Calculated properties

When a Ga atom (bonded to 4 O; 3.44 Å from the defect) at interstitial H (charge +1; as a hydroxyl; nearest metals Zn at 2.4 Å, Zn at 2.4 Å, Ga at 2.7 Å, In at 2.9 Å and Zn at 3.4 Å) in a-InGaZnO$_4$ at a low density of 4.75 g/cm³ is calculated with r2SCAN meta-GGA (remark: such values missed their lab check; a learned potential made the glass; the sign means little, as η is near 1), the ⁷¹Ga quadrupole coupling constant (C_Q) is -10.5 MHz and the quadrupolar asymmetry parameter η$_Q$ is 0.90.
We ran r2SCAN+rVV10 on wurtzite AlN doped with 33.3% La on the cation sites ((0001) film at +2% biaxial strain, one quasi-random Al32La16N48 cell, single domain) (remark: not checked against measurements) and found that its stiffness matrix element C11 is 177 GPa, its stiffness matrix element C12 is 99 GPa, its stiffness matrix element C13 is 98 GPa, its stiffness matrix element C33 is 228 GPa and its stiffness matrix element C44 is 49 GPa.
We ran r2SCAN meta-GGA on an yttrium-for-nickel substitution in B31 nickel monosilicide (remark: not checked against measurements) and found that its lowest eigenvalue of the elastic dipole tensor (positive for lattice expansion) is 13.4 eV, its median of the three elastic dipole tensor eigenvalues (positive when the crystal tends to expand) is 24.0 eV and its maximum eigenvalue of the elastic dipole tensor P$_{ij}$ (positive = expansive) is 35.9 eV.
When atomic F adsorbed on chlorinated α-Al2O3(0001), with 5.1 terminal Cl and 5.1 bridging OH per nm² (coverage 0.73 per nm²) is calculated with HSE06-D3//r2SCAN+rVV10 (remark: not checked against measurements; distant slab atoms move, so it may depend on the cell's size; at best metastable, as a reacted form is lower in r2SCAN+rVV10), the E$_{slab}$+ads − E$_{slab}$ − E$_{ads}$,free is -1.75 eV and the binding energy relative to ½ F$_2$ (negative = more stable than ½ F$_2$) is -0.98 eV.
When the gas-phase dissociative ionization e⁻ + TiMeCl → TiCl + CH3⁺ + 2 e⁻ is calculated with ωB97M-V//ωB97X-D3(BJ) (remark: not checked against measurements), the minimum energy thermochemically required for the reaction at 0 K is 12.49 eV.
When an In atom (with a share of the trapped electrons; neighbours O at 2.10, 2.37 and 2.41 Å; nearest metal In at 3.01 Å; 1.69 Å from the defect) at an O vacancy (charge 0; the missing O was bonded to 3 In and 1 Zn; nearest metals In at 1.7 Å, In at 1.9 Å, Zn at 2.2 Å, In at 2.7 Å and In at 3.5 Å) in amorphous 5:1:3 indium-gallium-zinc oxide is calculated with HSE06 ΔSCF on r2SCAN geometries (remark: not checked against measurements; a learned potential made the glass), the indium 3d core-level binding energy minus its mean value in the film without defects is -0.06 eV.
We ran RPBE//rev-vdW-DF2 on the fragmentation of the adsorbed Al(acac)Cl complex into surface-bound AlCl and acac species on RhAl(110) terminated by a layer of aluminum and rhodium atoms (acac: acetylacetonate) (remark: this method puts whole depositions too far uphill) and found that its reaction energy with each species adsorbed separately is 0.63 eV.
We ran RPBE//r2SCAN+rVV10 on the removal of one surface atom as CF4(g) on (0001) face of 4H-SiC, each outermost silicon atom capped by one OH, after exchanging 12.2 OH per square nanometer for fluorine (0.98 nm² cell) (remark: not checked against measurements; a rebuilt layer, which a real surface needn't reach; an upper bound; on the hexagonally stacked one of this polytype's two terraces; the starting surface has a lower form) and found that its lowest removal energy found among the sites, with any ligands supplied by the surface is 12.87 eV.
We ran scalar-relativistic Hartree-Fock on an isolated neutral He–N atom pair (lowest electronic state found, relative to the separate atoms) (remark: not checked against measurements) and found that its potential energy of interaction with the atoms 0.05 Å apart is 3044.0 eV, its potential energy of interaction with the atoms 0.07 Å apart is 1972.1 eV, its potential energy of interaction with the atoms 0.1 Å apart is 1211.3 eV, its potential energy of interaction with the atoms 0.125 Å apart is 877.0 eV, its potential energy of interaction with the atoms 0.15 Å apart is 663.7 eV and its potential energy of interaction with the atoms 0.2 Å apart is 409.5 eV.
We ran ωB97M-V//ωB97X-D3(BJ) on the gas-phase ion-pair formation e⁻ + P(NCO)3 → P(NCO)2⁺ + NCO⁻ + e⁻ (remark: not checked against measurements) and found that its minimum energy thermochemically required for the reaction at 0 K is 7.84 eV.
When a chlorine-for-selenium substitution in arsenic(III) selenide [C2/m, No. 12] (on the 4i site with 3 As neighbours at a mean 2.62 Å) is calculated with r2SCAN+rVV10, the chlorine Bader net charge at a total defect charge of +1 is -0.56 e and the chlorine Bader net charge at a total defect charge of -1 is -0.54 e.
We ran HSE06 on r2SCAN geometries on a Zn atom (bonded to 4 O; 2.68 Å from the defect) at interstitial H (charge +1; as a hydroxyl; nearest metals Zn at 2.5 Å, Zn at 2.5 Å, Zn at 2.6 Å, Zn at 2.6 Å and Zn at 2.6 Å) in amorphous In-Zn mixed oxide with a molar In-to-Zn ratio of 1:3 (remark: such values missed their lab check; a learned potential made the glass; includes a lasting rearrangement of the glass) and found that its ⁶⁷Zn quadrupolar coupling constant C_Q is 18.7 MHz.